Calculated properties

1. NaLiNb2O6 in Cmmm: MACE-MPA-0 (machine-learned potential) (remark: without LO-TO splitting) maximum zone-center phonon frequency (no LO-TO splitting) 855 1/cm
2. gallium monosulfide (GaS) in P-6m2: r²SCAN+D3(BJ) directionally averaged hole effective mass (harmonic mean) 0.423 m_e
3. hafnium dioxide (HfO2) in Pbcn: DFT (PBEsol) electron effective mass m* 0.95 m_e
4. β′-NbRu: PW91 (remark: without LO-TO splitting) maximum zone-center phonon frequency (no LO-TO splitting) 147 1/cm
5. CuMn3O2F6 in P21/c: PBE+U net magnetic moment μ 1.14 μ_B/atom
6. TaNbO5 in C2/m, +1% uniaxial strain along [010]: PET-OMat-S (machine-learned potential) atomic volume 14.4 Å³ per atom
7. Ta2NbPAs2 in Pm: DFT (PBEsol) atomic volume 17.6 Å³ per atom
8. Al4Se3S in P3m1: PBE+D3(BJ) electron effective mass m* 0.48 m_e
9. perovskite yttrium orthochromite, spins alternating (110) planes: DFT (PBE) atomic volume 11.1 Å³ per atom
10. 2H-SnS2 in P-3m1, -0.8% biaxial strain in the (0001) plane: GW (G0W0 from LDA) calculated VBM–CBM gap 2.18 eV; vs lab value: unstrained SnS2 (CdI2 type, berndtite, P-3m1): band gap = 2.2 eV
11. ScYN2 in P4/mmm: PET-OMat-S (machine-learned potential) stiffness matrix element C44 135.2 GPa
12. GeSi3 in P3m1: DFT (PBEsol) atomic volume 20.7 Å³ per atom
13. BaPbSn2O6 in P4/mmm, at 5 GPa: HSE06@PBE calculated minimum vertical band gap 4.019 eV
14. cubic perovskite caesium calcium chloride in Pm-3m: DFT-LDA (remark: without LO-TO splitting) maximum zone-center phonon frequency (no LO-TO splitting) 305 1/cm
15. aluminium nitride (AlN), nanosheet, +1.6% uniaxial strain along a shortest lattice vector: PBE0@PBE calculated VBM–CBM gap 4.77 eV
16. HfZrSi2O8 in I-4m2, -1% biaxial strain in the (110) plane: DFT (PBEsol) a-axis length 6.596 angstrom, unit-cell edge length c 5.914 angstrom, mass density 5.860 g/cm³, average distance from each atom to its closest neighbor 1.709 angstrom, shortest bond length from O to its first coordination sphere 1.627 angstrom, longest O bond length in the first coordination shell 1.628 angstrom
17. Sc2AlInN4 in Imma, Imma order with 46% unlike pairs: DFT (PBEsol) atomic volume 10.9 Å³ per atom
18. CuIn3As2Se2 in P-4m2: PET-OMAD-S (machine-learned potential) atomic volume 26.1 Å³ per atom
19. InGaAl4As6 in C222, +2.4% biaxial strain in the (001) plane, other dimensions held: DFT-LDA directionally averaged hole effective mass (harmonic mean) 0.124 m_e
20. LiCuAg6O4 in C2, +1% biaxial strain in the (010) plane: DFT (PBE) atomic volume 14.9 Å³ per atom
21. Ca3AsCl3 in Pm-3m: DFT (PBEsol) atomic volume 26.3 Å³ per atom
22. lithium bromide (LiBr), nanosheet, +1.6% biaxial strain in its plane: PBE+D4 E_vac − E_CBM 1.94 eV
23. Hf3Nb2WN6 in Cmmm, at 20 GPa: DFT (PBE) density of electronic states g(E) within roughly 0.4 eV on either side of the Fermi level 0.397 states/eV per atom
24. YGaN2 in R-3m: optB88-vdW atomic volume 12.3 Å³ per atom